We ran r²SCAN+rVV10 on HP-LaPdSn and found that its formation energy is -1.0 eV/atom.